{"formula": "cubic Ni₃Si", "sg": "Pm3̄m, #221", "case": "dissolved K, rich limits from the elemental reference phases or the onset of spontaneous vacancy formation, neglecting secondary compound phases", "xc": "PBEsol on r2SCAN geometries", "remark": "the same calculation in r2SCAN missed its lab check; this route is in doubt", "equilibrium Ea for Ni-vacancy-assisted diffusion from the ground-state site, Ni-rich [eV]": 4.14, "Q (V_Ni mechanism, equilibrium, Si-rich, from the most stable site) [eV]": 1.51}
{"formula": "C₂H₅(ads) → CH₃CH(ads) + H(ads) on the Ir(100) surface", "xc": "r2SCAN+rVV10//rev-vdW-DF2", "remark": "not checked against measurements", "reaction energy at infinite separation of the adsorbed species [eV]": -0.60}
{"formula": "monoclinic HfO₂", "case": "Zr at the Hf position paired with Si at the Hf position, charge -1, spin 1/2, about C1 symmetry, nucleus: Hf with 7 O at 2.03 to 2.24 Å, 3.46 Å from the atom with the most spin", "xc": "HSE06", "remark": "the isotropic part lacks core polarization", "principal component of A(¹⁷⁷Hf) with the smallest absolute value [MHz]": 14.2, "¹⁷⁷Hf HFC principal value Aii (second largest in magnitude) [MHz]": 14.5, "¹⁷⁷Hf A-tensor eigenvalue of largest magnitude [MHz]": 17.2}
{"formula": "initially bare Ag(111), after adsorbing 4.6 F per nm²", "case": "reaction HF(g) → F(surface) + 1/2 H2(g), 0.86 nm² cell", "xc": "RPBE//r2SCAN+rVV10", "remark": "r2SCAN+rVV10 missed its lab check", "mean reaction energy between zero coverage and this coverage [eV]": 0.49}
{"formula": "Ruddlesden-Popper Sr3Ti2O7 with 2 Ba for Sr in 2 formula units", "case": "lowest arrangement found, stress-free, space group I4/mmm, the ideal Ruddlesden-Popper cell's axes a ≤ b", "xc": "r2SCAN+rVV10", "remark": "this method missed its lab check", "fractional soft-mode contribution to ε_ion along a": 0.98, "fractional soft-mode contribution to ε_ion along b": 0.98}
{"formula": "beta-Ga₂O₃", "sg": "C2/m, #12", "case": "Zr at the Ga position paired with C at the O position, lowest-energy structure taken separately for each charge", "xc": "DD-r2SCAN", "remark": "not checked against measurements", "P_min (q = -1, EF at VBM), lowest principal value of the elastic dipole tensor Pij (P > 0 for expansion) [eV]": 19.1, "second-largest principal value of the elastic dipole tensor Pij at q = -1 with the Fermi level at the valence band edge (positive sign for expansion) [eV]": 21.7, "most positive principal value of the elastic dipole tensor for charge state -1, Fermi level pinned at the VBM (positive for an expansive defect) [eV]": 24.6}
{"formula": "bixbyite In₂O₃", "sg": "Ia3̄, #206", "case": "Zn at the In position paired with N at the O position, lowest-energy structure taken separately for each charge", "xc": "HSE06", "remark": "the supercell may bias an open shell's anisotropy; not checked against measurements", "minimum dE_f/dε over defect orientations for biaxial tensile strain in the (001) plane, q = +2, EF at the VBM [meV/%]": -96, "largest (most positive) strain derivative of the formation energy among defect orientations, (001) biaxial tension, charge state +2, Fermi level at the valence band maximum [meV/%]": 13, "minimum ∂E_form/∂ε over orientations, uniaxial tension along [110] with lateral relaxation, charge state +2, Fermi level at Ev [meV/%]": -42, "maximum strain derivative of the defect formation energy over orientations, uniaxial tension along [110], charge state +2, Fermi level at the VBM [meV/%]": 35}
{"formula": "wurtzite BeO", "case": "S interstitial, lowest-energy structure on the migration pathway", "xc": "r²SCAN", "remark": "a rival form or path lies close; not checked against measurements", "relaxation volume in charge state +2 with the Fermi level at the valence band maximum [Å^3]": 20.6, "defect relaxation volume in charge state +2 at EF = E_CBM [Å^3]": 36.4}
{"formula": "N-on-O substitutional defect near the amorphous HfO₂/amorphous InGa₃Zn₂O₈ heterointerface", "case": "layer: amorphous HfO₂, distance from interface 1: 1.9 Å, bonded atoms: 3 Hf + 1 Zn", "xc": "HSE06", "remark": "one site in one model; includes a wider rearrangement of the stack; this method missed its lab check", "effective correlation energy U for defect charge q = +1 [eV]": 1.04, "effective correlation energy U for defect charge q = 0 [eV]": -1.10}
{"formula": "amorphous In-Ga-Zn-O (In:Ga:Zn = 5:1:3)", "case": "O atom (neighbours Zn at 1.92 Å (which has 4 O), Zn at 2.06 Å (4 O), In at 2.13 Å (5 O), In at 2.37 Å (6 O); 2.03 Å from the defect) at an O vacancy (charge +2; the missing O was bonded to 1 In and 3 Zn; nearest metals Zn at 2.2 Å, In at 2.2 Å, Zn at 2.3 Å, Zn at 2.3 Å and In at 2.8 Å)", "xc": "LAK ΔSCF on r2SCAN geometries", "remark": "not checked against measurements; a learned potential made the glass; without the cell's charged background, about 0.2 eV higher per unit of positive charge", "O 1s core-level binding energy shift relative to the O average in the defect-free film [eV]": 0.70}
{"formula": "orthorhombic Ni₂Si", "sg": "Pnma, #62", "case": "Ge diffusing interstitially, b is the shortest and c the longest lattice vector", "xc": "RPBE on r2SCAN geometries", "remark": "not checked against measurements", "diffusion barrier along [010] [eV]": 0.94, "migration energy for three-dimensional diffusion [eV]": 1.15, "transition-state solution energy of Ge, highest saddle, vs. elemental bulk Ge [eV]": 4.82, "ΔE (true interstitial − most stable form, on a host atom's site) [eV]": 0.42, "activation energy for migration as a true interstitial, with no stop on a host atom's site [eV]": 0.52}
{"formula": "amorphous In-Ga-Zn oxide (In:Ga:Zn = 1:4:1)", "case": "Zn atom (neighbours O at 2.02, 2.03, 2.06, 2.07 and 2.14 Å; nearest metal Ga at 2.72 Å), defect-free, quenched sample 5", "xc": "r²SCAN", "remark": "not checked against measurements; a learned potential made the glass", "initial-state Zn 1s core-level binding energy shift relative to the Zn average in the defect-free film [eV]": -0.41}
{"formula": "HBr on AlN(101̄0) where each outermost Al holds one OH and each outermost N holds one H", "case": "molecular adsorbate, areal density 1.08 nm⁻²", "xc": "r2SCAN+rVV10", "remark": "not checked against measurements; the surface is metastable, as it has a lower form; at best metastable, as a reacted form is lower in r2SCAN+rVV10", "electronic adsorption energy ΔE_ads, exothermic negative [eV]": -0.27}
{"formula": "the reaction Al(C2H5)3Cl* + NiCl* → Al(C2H5)2Cl* + Ni(C2H5)Cl* on Al-terminated Ni2Al3(10-11)", "xc": "RPBE//rev-vdW-DF2", "activation barrier with respect to the separately adsorbed reactants [eV]": 1.41}
{"formula": "gaseous SiH2(thf)", "case": "name: dihydrido(tetrahydrofuran)silicon", "xc": "binary-encounter-Bethe (BEB) theory on G0W0 levels//ωB97X-D3(BJ)", "remark": "not checked against measurements", "electron-impact ionization rate constant (Maxwellian EEDF, Te = 2 eV) [m³/s]": 1.2e-15, "electron-impact ionization rate constant (Maxwellian EEDF, Te = 3 eV) [m³/s]": 6.5e-15, "electron-impact ionization rate constant (Maxwellian EEDF, Te = 5 eV) [m³/s]": 3.2e-14, "electron-impact ionization rate constant (Maxwellian EEDF, Te = 10 eV) [m³/s]": 1.4e-13}
{"formula": "amorphous gallium zinc oxide with an atomic Ga:Zn ratio of 2:1", "case": "O atom (bonded to 2 Ga and 1 Zn at 1.86 to 2.09 Å), defect-free quenched configuration #8", "xc": "r2SCAN with semicore states", "remark": "such values missed their lab check; a learned potential made the glass", "C_Q(¹⁷O) [MHz]": 5.65}
{"formula": "extra carbon atom in an interstitial position near the Al₂O₃/SiC(0001) boundary (4H polytype)", "case": "C-face (0001̄) 4H-SiC/a-Al₂O₃ interface 2, 1.7 Å into the Al₂O₃, 1 Al + 2 O bonds when charged 0, 2 Al + 1 O bonds when charged -4", "xc": "HISS", "remark": "one site in one model; shallow levels aren't counted; includes a wider rearrangement of the stack; its rebonding leaves an atom further out short of a bond; involves a charge that breaks a bond of the interface's own; the defect moves or rebonds away from this site", "trap charge state in equilibrium with EF at Ev of 4H-SiC [e]": 0.00, "most stable charge state when EF lies at the CBM of 4H-SiC [e]": -4}
{"formula": "alpha-quartz SiO2", "sg": "P3221", "case": "F on O's site next to Hf on Si's site, charge 0, spin 1/2, about C1 symmetry, nucleus: O with 2 Si at 1.62 Å, 1.62 Å from the atom with the most spin, the higher in isotropic coupling's size of 2 such", "xc": "PBEsol on HSE06 geometries", "remark": "this charge is never the stable one", "¹⁷O isotropic hyperfine coupling constant [MHz]": -64.2, "axial component of the ¹⁷O hyperfine tensor, (A∥ − A_iso)/2 [MHz]": -16.7, "oxygen-17 quadrupole coupling constant (QCC) [MHz]": -4.54, "spin density integrated over the atom's Voronoi cell [electrons]": 0.109}
{"formula": "bare β-Si3N4(0001)", "case": "reaction ZrCl4 → ZrCl3* + Cl* (dissociative adsorption), computational cell spanning 1.50 nm^2", "xc": "transition-state theory on HSE06-D3(BJ)//r2SCAN+rVV10", "remark": "r2SCAN+rVV10 missed its lab check on barriers; a higher saddle may lie on the way; other bonds change too", "log10 of the first-order rate constant in s⁻¹ for barrier crossing from the adsorbed state at 100 °C": -18.3, "log10 of the first-order rate constant in s⁻¹ for barrier crossing from the adsorbed state at 200 °C": -11.6, "log10 of the first-order rate constant in s⁻¹ for barrier crossing from the adsorbed state at 300 °C": -7.2, "log10 of the first-order rate constant in s⁻¹ for barrier crossing from the adsorbed state at 400 °C": -4.1}
{"formula": "reaction NiCpN* → Ni(Cp)* + N* on Al-terminated NiAl(100)", "xc": "optB88-vdW//rev-vdW-DF2", "remark": "this method puts whole depositions too far uphill", "reaction energy at infinite separation of the adsorbed species [eV]": -1.13}
{"formula": "amorphous indium zinc oxide with an atomic In:Zn ratio of 1:5", "case": "O atom (of a hydroxyl; neighbours Zn at 2.04 Å (which has 4 O), Zn at 2.13 Å (4 O), Zn at 2.17 Å (5 O); H at 0.975 Å; 0.97 Å from the defect) at interstitial H (charge +1; as a hydroxyl; nearest metals Zn at 2.4 Å, Zn at 2.4 Å, Zn at 2.5 Å, Zn at 2.8 Å and Zn at 2.8 Å), broadening = 1 eV, energy calibrated to expt. ZnO peak", "xc": "r2SCAN with half a core hole", "remark": "such values missed their lab check; a learned potential made the glass", "O K-edge onset energy (σ = 0.25 Mb) [eV]": 533.49, "spectral centroid Ec of the oxygen K-edge absorption in the range 528 to 548 eV [eV]": 539.76, "1st peak energy in O K-XANES (of 2 peaks) [eV]": 536.6, "photon energy of O K-edge absorption peak 2 of 2 [eV]": 538.7}
{"formula": "hexagonal La₂O₃", "sg": "P3̄m1, #164", "case": "Ge at the La position paired with F at the O position, charge -1, spin 1/2, on the O site with 4 La at a mean 2.39 Å, about C1 symmetry, nucleus: O with 1 Ge at 1.93 Å and 3 La at 2.37 to 2.56 Å, 1.93 Å from the atom with the most spin", "xc": "r2SCAN on HSE06 geometries", "remark": "this charge is never the stable one; in a test radical the isotropic part was over 25% off the all-electron value", "¹⁷O isotropic hyperfine coupling constant [MHz]": -14.2, "axial component of the ¹⁷O hyperfine tensor, (A∥ − A_iso)/2 [MHz]": -10.5}
{"formula": "rhombohedral LaAlO₃", "sg": "R3̄c, #167", "case": "Sb diffusing interstitially, path: the lowest for long-range travel, charge +3", "xc": "HSE06", "remark": "an unconfirmed saddle; not checked against measurements", "barrier height for migration [eV]": 1.90}
{"formula": "bare GaAs(110)", "case": "Al atom (bonded to 3 C, and to As of the surface) of intact adsorbed AlMe3, coverage 0.74 per nm²", "xc": "r2SCAN+rVV10", "shortest Al-C bond distance [angstrom]": 1.95, "longest Al–C bond [angstrom]": 2.29, "Al–As bond length to the surface [angstrom]": 2.53, "height relative to the topmost heavy atom of the surface before adsorption [angstrom]": 1.9}
{"formula": "zinc-blende Si₀.₅Ge₀.₅", "sg": "F4̄3m, #216", "case": "Sb at the Si position paired with B at the Si position, ordered alloy, q = 0, point group Cs", "xc": "HSE06 at r2SCAN's lattice", "average B–Ge bond length (4 bonds of the defect B, 64-site supercell, single k-point) [angstrom]": 2.139}
{"formula": "initially bare (110)-oriented rutile SnO₂ after a surface uptake of 1.6 × 10¹⁴ HBr/cm²", "case": "removal of one surface atom as H2O(g), in-plane supercell area: 1.29 nm2", "xc": "HSE06//r2SCAN+rVV10", "remark": "not checked against measurements; an upper bound; sensitive to the slab's thickness", "ΔE_removal at the most favorable site found, with any ligands drawn from the surface [eV]": 4.64}
{"formula": "interstitial H near the interface of Al2O3 on cation-terminated In0.5Ga0.5As(001)", "case": "0.4 Å into the amorphous Al2O3 from interface 1, the upper cation-terminated (001) face of In0.5Ga0.5As against Al2O3, bonded to 1 O at charge +1, bonded to 1 In at charge -1", "xc": "TASK", "remark": "one site in one model; includes a wider rearrangement of the stack; the H stays a proton, with its electrons on the stack's own atoms; not converged with the cell's size; a charge may be bound only by the small cell; the same calculation in HSE06 missed its lab check", "effective correlation energy U for defect charge q = 0 [eV]": -1.15}
{"formula": "(CH₃)₃CNH₂(a) → CH₃C(CH₂)(CH₃)NH₂(a) + H(a) on the Ru(0001) surface with a preadsorbed chlorine density of 5.9 atoms/nm²", "case": "periodic surface cell of 1.02 square nanometres", "xc": "rev-vdW-DF2", "remark": "this method missed its lab check on clean surfaces' barriers; any barrier to entering the layer is left out", "transition-state level on the energy profile, with the gas-phase reactant as zero [eV]": -0.39}
{"formula": "gas-phase ion-pair formation e⁻ + Cu(nacnac)(NH3) → Cu(NH3)⁻ (as loosely held pieces) + nacnac⁺ (rearranged) + e⁻", "case": "nacnac: N,N'-dimethyl-2,4-pentanediiminato", "xc": "B2GP-PLYP-D3(BJ)//ωB97X-D3(BJ)", "remark": "not checked against measurements", "thermodynamic threshold energy at 0 K [eV]": 7.53}
{"formula": "RhCp(cod)/H₂O thermal ALD process for Rh on Rh(100)", "case": "doses: 10 Pa for 2 s then 100 Pa for 10 s, with 5 s purges, cod: 1,5-cyclooctadiene", "xc": "a mean-field microkinetic model on optB88-vdW//rev-vdW-DF2 (worse than guessing on published processes)", "remark": "this model missed its lab check; the model has no sink for the precursor's carbon, so any that stays limits growth; saturation is unsure, as dense layers rebuild the surface; no growth of Rh; that may be false, as this functional puts deposition too far uphill", "net per-cycle Rh growth at 200 °C [atoms/nm²]": 0.013}
{"formula": "c-BN", "case": "Cr at the B position, spin-polarized, total moment 4 μB at charge state -1 and 5 μB at charge state -2", "xc": "r²SCAN", "remark": "such values missed their lab check", "Franck–Condon shift dFC in charge state -1, from the geometry of charge state -2 [eV]": 0.39, "Huang–Rhys factor in charge state -1, starting from the geometry of charge state -2": 3.3, "ħω_eff, charge state q = -1, along the -1/-2 configuration coordinate [meV]": 101, "Franck–Condon shift dFC in charge state -2, from the geometry of charge state -1 [eV]": 0.37, "Huang–Rhys factor in charge state -2, starting from the geometry of charge state -1": 3.2, "ħω_eff, charge state q = -2, along the -1/-2 configuration coordinate [meV]": 98}
{"formula": "wurtzite GaN", "sg": "P6₃mc, #186", "case": "Os at the Ga position, charge +3, spin 1, about C3v symmetry, nucleus: Ga with 4 N at 1.93 to 2.00 Å, 5.18 Å from the atom with the most spin", "xc": "DD-PBE0 on HSE06 geometries", "⁶⁹Ga quadrupolar coupling constant CQ [MHz]": 17.2, "spin density integrated over the atom's Voronoi cell [electrons]": 0.000}